First-principles data

With r²SCAN+U, we obtain for Rb2TiO3 (Cmce) a bulk modulus B0 of 35 GPa.

With AMSET without the carriers' screening of phonons (r²SCAN's bands fitted to HSE06's, with spin-orbit coupling), we obtain for Ag2HgSiTe4 (Pmn21, #31) an AMSET-calculated hole mobility μh at 600 K of 25 cm²/(V s), a p-type PF_max (AMSET, 600 K) of 6.4 μW/(cm K²), a Seebeck coefficient calculated with AMSET at 600 K and a hole concentration of 10¹⁹ cm⁻³ of 299 μV K⁻¹, a figure of merit zT at 600 K and optimal hole doping, using an assumed value of κl of 0.26, an AMSET hole mobility along the second-best axis at 600 K of 15 cm²/(V s) and a Fröhlich scattering rate for holes in the pristine material at 600 K of 136.3 per ps.

With r²SCAN+rVV10, we obtain for HgGa2Si6Se2 (P-3m1, #164) a shear modulus G of 26 GPa and a modulus of elasticity in tension of 64 GPa.

With evGW0, we obtain for YAlH6 (R-3m, #166) a calculated band gap of 4.12 eV.

Calculations on Si6P (Pnma) with r2SCAN yield a root-mean-square Fermi speed ⟨v_F²⟩^(1/2) of 6.63 10⁵ m/s, a plasma frequency along the a axis of 2.87 eV, an unscreened plasma frequency along b of 5.32 eV and an unscreened plasma frequency along c of 3.27 eV.

With r²SCAN+rVV10, we obtain for Ag3O (P-31m) a width of the photon-energy interval showing hyperbolic behaviour of 0.00 eV, a chroma of 5, a L* of 69, an a* of 0.00, a b* of -5 and a lowest plasma energy Ep over electric-field directions of 1.73 eV.

With r2SCAN, we obtain for ordered Ga0.5Al0.5F3 (C2/m, #12) a BTE-calculated LTC along the a axis at 300 K using r2SCAN of 5.31 W m⁻¹ K⁻¹, a r2SCAN lattice thermal conductivity κL in the b direction at 300 K from the phonon Boltzmann equation of 6.28 W m⁻¹ K⁻¹, a c-axis κ_lat at 300 K from first-principles Boltzmann transport (r²SCAN) of 7.22 W m⁻¹ K⁻¹, a κ-weighted median phonon MFP (r2SCAN, BTE, 300 K) of 22.4 nm, an isotopically pure average lattice thermal conductivity at 300 K (r2SCAN, BTE) of 6.28 W m⁻¹ K⁻¹ and a r2SCAN BTE 4ph share of heat-carrying phonon scattering at T = 300 K of 7.5 %.

With r2SCAN, we obtain for ZnBeTe2 (P-4m2, #115) (temperature: 300) a maximum directional lattice thermal conductivity at 300 K from the Boltzmann transport equation with r2SCAN of 21.30 W m⁻¹ K⁻¹, an isotopically pure average lattice thermal conductivity at 300 K (r2SCAN, BTE) of 22.05 W m⁻¹ K⁻¹, a r2SCAN BTE 4ph share of heat-carrying phonon scattering at T = 300 K of 10.9 %, a κ-weighted median phonon MFP (r2SCAN, BTE, 300 K) of 109.2 nm, a BTE-calculated LTC along the a axis at 300 K using r2SCAN of 21.30 W m⁻¹ K⁻¹ and a r2SCAN lattice thermal conductivity κL in the b direction at 300 K from the phonon Boltzmann equation of 21.30 W m⁻¹ K⁻¹.

With r2SCAN, we obtain for In2PbSn2 (Cmcm, #63) a magnetic moment of 0.00 μ_B/atom.

Calculations on Sc2Tc3Ni (R-3m, #166) (spin-orbit: if heavy) with linear response in r²SCAN yield a λe-ph of 0.55.

Calculations on the (130) surface of CdZnO2 (Pmn21) with r2SCAN yield a surface formation energy of 0.99 J/m².

Calculations on Nd2PdSi3 (P6/mmm, #191) with r2SCAN yield a ρ_calc of 6.33 g cm⁻³, an energy relative to competing phases of -81 meV per atom and a N(EF) of 0.43 per eV per atom.

Calculations on Hf4CN3 (I4/mmm, #139) with r2SCAN yield a 300 K resistivity of 8-nm-wide square nanowires calculated with the r²SCAN functional of 18.6 uOhm cm.

With r²SCAN+U, we obtain for Au3Cr7O12 (P-31m, #162) a shear modulus G of 71 GPa and a modulus of elasticity in tension of 185 GPa.

With r2SCAN, we obtain for TiNbVO6 (Cm) a minimum optical phonon frequency at q = 0 of 40 1/cm.

Calculations on Sc6CrS8 (I4/mmm, #139) with r2SCAN (remark: the magnetic order is undecided) yield a largest atomic magnetic moment of 3.34 Bohr magnetons, a μ_0M_s of 0.16 T, a magnitude of the spin polarization at the Fermi level of 0.00 % and an energetic preference for ferromagnetism over the lowest-lying alternative ordering of 1 meV per magnetic atom.

Calculations on BiCrO3 (C2/c, #15) (gap: HSE06, wavelength: 193, thickness: 500) with r²SCAN+U with independent particles and HSE06's gap, where absorption reaches 1 per μm (remark: by direct transitions alone, 0.59 eV above the indirect gap) yield an absorption onset (α = 1 μm⁻¹) of 3.50 eV.

With HSE06, we obtain for KInTe2 (I4/mcm, #140) a calculated band gap of 1.72 eV.

Calculations on RuSiSe (100) (Pmn21, #31) with r2SCAN yield a surface formation energy of 1.20 J/m².

Calculations on Fe3Co9Si3B (I4mm, #107) with r2SCAN yield a mean atomic volume of 10.4 Å3/atom.

Calculations on TaVMoSi6 (P2, #3) with r2SCAN yield a magnetic moment of 0.00 μ_B/atom.

With r2SCAN, we obtain for CsTlBa2V2O8 (P21, #4) a ρ_calc of 5.55 g cm⁻³, an energy relative to competing phases of 1 meV per atom and a cohesion energy of 5.50 eV atom⁻¹.

Calculations on BaPbTiNbO6 (F-43m, #216) with Meep, on r²SCAN yield a 248 nm extinction ratio as a wire-grid polarizer of 43.7 dB and a wire grid polarizer transmission (248 nm) of 35 %.

Calculations on Cd2AsI (I-42d, #122) with r2SCAN yield a heat of formation of -0.40 eV atom⁻¹.